{"formula": "Tl₄OBr₂", "sg": "C2/m, no. 12", "xc": "hybrid DFT (HSE06)", "computed least direct gap [eV]": 1.03}
{"formula": "CoRh₂Zn", "sg": "Fm3̄m, no. 225", "xc": "DFT (r2SCAN)", "energy of formation [eV per atom]": -0.21}